According to r²SCAN with semicore states, an O atom (bonded to 2 Ga and 1 Zn at 1.83 to 1.98 Å) in amorphous In-Ga-Zn oxide (In:Ga:Zn = 1:4:1) (defect-free, quenched sample 2) (remark: such values missed their lab check; a learned potential made the glass) has a ¹⁷O quadrupolar coupling constant C_Q of -5.82 MHz.